First-principles data

DFT (r2SCAN) predicts that SrMgSe4 (space group I222) has a cell volume per atom of 26.1 Å^3/atom.